Formula & Case & Method & Result \\
\hline
intermediate in the aqueous cleavage of the Si-Si bond of Si(SiH3)F2-SiH3 (a cluster model of silicon) by HF & 4 further explicit waters, etchant at 1 mol/L, associative path; at this point: adduct & ωB97M-V/SMD//B3LYP-D4 & Wiberg bond index (WBI) for the Si-Si bond to the departing group 0.93; IAO partial charge of the central Si 1.20 e; net atomic charge of the leaving Si from IAO population analysis 0.32 e \\
gas-phase reaction SnMe3(CF3) → SnMe3 + CF3 & - & CCSD(T)//PBE0-D3(BJ) & BDE at 298 K 298.6 kJ mol⁻¹ \\